Mn2AuI8 in C2/m
functional: r2SCAN+U+rVV10
number of electrons in occupied 3d states per Mn atom: 5.2
occupied Mn 3d band centre relative to EF: -4.18 eV
number of electrons in occupied 5d states per Au atom: 9.4
occupied Au 5d band centre relative to EF: -4.47 eV
number of electrons in occupied 5p states per I atom: 5.3
occupied I 5p band centre relative to EF: -1.99 eV

filled skutterudite Os4SrSb12
functional: DFT (r2SCAN)
reflectivity at 450 nm: 50 %
reflectivity at 550 nm: 49 %
reflectivity at 633 nm: 47 %
reflectivity at 650 nm: 45 %

IrMgLi2 in P-43m
functional: DFT (r2SCAN)
remark: metallic, and in good metals electrons carry most of the heat
ratio of bulk modulus to shear modulus: 2.17
longitudinal wave velocity: 4.04 km s⁻¹
transverse sound velocity: 2.16 km s⁻¹
average sound velocity: 2.41 km s⁻¹
Debye characteristic temperature: 294 K
κph,min: 0.78 W/(m·K)

C17H14ClNO in P21
functional: hybrid DFT (HSE06)
theoretical Eg: 4.25 eV

Sb2Te5 in C2/m
functional: r2SCAN+rVV10
valence-band hole effective mass at an angle of 8° to c: 0.21 m₀
m*h,b: 0.34 m₀
hole mass 8° off the bc-plane normal: 2.1 m₀

C5H9Cl5MoNO2 in P21
functional: r2SCAN+rVV10
elastic constant C44: 5.2 GPa
elastic constant C55: 7.6 GPa
elastic constant C66: 10.4 GPa
elastic constant C15: -0.2 GPa
elastic constant C25: 0.9 GPa
elastic constant C35: -1.7 GPa

chlorargyrite (AgCl)
functional: r2SCAN shifted to the HSE06 gap
refractive index in the long-wavelength limit: 2.07
electronic part of the relative permittivity (εel): 4.28
refractive index at a wavelength of 589 nm: 2.13
direct optical absorption onset E_onset at 1 μm⁻¹: 4.53 eV
theoretical absorption edge offset above Eg: 2.12 eV
direct optical absorption onset E_onset at 10 μm⁻¹: 4.55 eV
lab value: refractive index 2, electronic permittivity 4.2 (rocksalt)

Cs2AgCdF6 in I4/mmm
functional: hybrid DFT (HSE06)
theoretical Eg: 2.39 eV